DFT results

inverse Heusler CoMn2Ge (#216), ε_biax = -2.25% in the (001) plane
functional: DFT (r2SCAN)
remark: doubtful: the run may have ended in a false, metastable or unconverged electronic or spin state
volume per atom: 13.1 Å3/atom